Simulation summary

1:1 complex formation in water (Ge(OH)$_4$ + C$_7$H$_6$O$_3$ ⇄ Ge(C$_7$H$_5$O$_3$)(OH)$_3$(H$_2$O)), ligand, in any protonation state: salicylate
functional: ωB97M-V/SMD//B3LYP-D4 with no outer waters
remark: not checked against measurements, and ωB97M-V/SMD's mean absolute error on binding constants is 9.3 log units
log_10 K (25 °C): -5.3
Δ$_r$G⦵(25 °C): 30.2 kJ/mol

reaction of [Pt(OH)$_4$(H$_2$O)$_2$] with CH$_3$N$_5$ in water to give [Pt(CH$_3$N$_5$)(OH)$_4$(H$_2$O)] and H$_2$O, ligand, in any protonation state: 5-aminotetrazolate
functional: ωB97M-V/SMD//B3LYP-D4 with 12 explicit outer waters plus a DLPNO-CCSD(T) correction found without them
remark: not checked against measurements, and ωB97M-V/SMD's mean absolute error on binding constants is 2.5 log units
log_10 K (25 °C): 7.5